Computed values

gas-phase reaction MgCl(NHMe) → MgCl + NHMe by ωB97M-V//PBE0-D3(BJ) (remark: not checked against measurements) => bond dissociation enthalpy at 298 K 310.2 kJ/mol, Gibbs energy of reaction at 298 K and 1 bar 266 kJ/mol, Gibbs energy of reaction at 500 K and 1 bar 235 kJ/mol, Gibbs energy of reaction at 700 K and 1 bar 204 kJ/mol
the gas-phase reaction ZnEt2(NCMe) → ZnEt2 + MeCN, NCMe: acetonitrile by r2SCAN-D4//PBE0-D3(BJ) (remark: not checked against measurements; a ligand is only loosely held) => bond dissociation enthalpy at 298 K 18.4 kJ/mol
gas-phase reaction Sb(NH2)3 → Sb(NH2)2 + NH2 by r2SCAN-D4//PBE0-D3(BJ) (remark: not checked against measurements) => bond dissociation enthalpy at 298 K 272.6 kJ/mol
gas-phase reaction Ru(hfac)2 → Ru(hfac) + hfac, hfac: hexafluoroacetylacetonato by ωB97M(2)//PBE0-D3(BJ) (remark: not checked against measurements; a ground state's spin is unsure) => bond dissociation enthalpy at 298 K 456.1 kJ/mol
gas-phase reaction AsH2(iPr) → AsH2 + iPr by ωB97M(2)//PBE0-D3(BJ) => bond dissociation enthalpy at 298 K 252.9 kJ/mol
gas-phase reaction AgCl(vtms) → AgCl + SiMe3(vinyl), vtms: vinyltrimethylsilane by r2SCAN-D4//PBE0-D3(BJ) (remark: not checked against measurements) => bond dissociation enthalpy at 298 K 146.4 kJ/mol
gas-phase reaction BeEt2 → BeEt + Et by ωB97M-V//PBE0-D3(BJ) (remark: not checked against measurements) => bond dissociation enthalpy at 298 K 373.4 kJ/mol, Gibbs energy of reaction at 298 K and 1 bar 321 kJ/mol, Gibbs energy of reaction at 500 K and 1 bar 284 kJ/mol, Gibbs energy of reaction at 700 K and 1 bar 247 kJ/mol
gas-phase reaction WCl → W + Cl by PBE0-D3(BJ) (remark: a ground state's spin is unsure) => bond dissociation enthalpy at 298 K 404.4 kJ/mol, reaction entropy at 298 K and 1 bar 89 J/(mol K)
the gas-phase reaction RuCpEt(CO)2 → RuCp(CO)2 + Et by ωB97M-V//PBE0-D3(BJ) (remark: not checked against measurements) => bond dissociation enthalpy at 298 K 218.6 kJ/mol, Gibbs energy of reaction at 298 K and 1 bar 160 kJ/mol, Gibbs energy of reaction at 500 K and 1 bar 119 kJ/mol, Gibbs energy of reaction at 700 K and 1 bar 79 kJ/mol
gas-phase reaction BiH2(NHMe) → BiH2 + NHMe by PBE0-D3(BJ) (remark: not checked against measurements) => bond dissociation enthalpy at 298 K 180.8 kJ/mol, reaction entropy at 298 K and 1 bar 162 J/(mol K)
gas-phase reaction GaH2Ph → GaH2 + Ph by ωB97M-V//PBE0-D3(BJ) (remark: not checked against measurements) => bond dissociation enthalpy at 298 K 364.7 kJ/mol, Gibbs energy of reaction at 298 K and 1 bar 315 kJ/mol, Gibbs energy of reaction at 500 K and 1 bar 281 kJ/mol, Gibbs energy of reaction at 700 K and 1 bar 248 kJ/mol
gas-phase reaction SiMe3(OEt) → SiMe3 + OEt by PBE0-D3(BJ) (remark: not checked against measurements) => bond dissociation enthalpy at 298 K 459.3 kJ/mol, reaction entropy at 298 K and 1 bar 185 J/(mol K)
gas-phase reaction ZnH(NMe2) → ZnH + NMe2 by CCSD(T)//PBE0-D3(BJ) (remark: not checked against measurements) => bond dissociation enthalpy at 298 K 312.4 kJ/mol
gas-phase reaction Sc(C5Me5)3 → Sc(C5Me5)2 + C5Me5 by ωB97M(2)//PBE0-D3(BJ) (remark: not checked against measurements) => bond dissociation enthalpy at 298 K 161.1 kJ/mol
gas-phase reaction HfCl2(OH)2 → HfCl2(OH) + OH by CCSD(T)//PBE0-D3(BJ) (remark: not checked against measurements) => bond dissociation enthalpy at 298 K 556.7 kJ/mol
gas-phase reaction Ta(tBu)Cl4 → TaCl4 + tBu by ωB97M-V//PBE0-D3(BJ) => bond dissociation enthalpy at 298 K 170.5 kJ/mol, Gibbs energy of reaction at 298 K and 1 bar 113 kJ/mol, Gibbs energy of reaction at 500 K and 1 bar 73 kJ/mol, Gibbs energy of reaction at 700 K and 1 bar 35 kJ/mol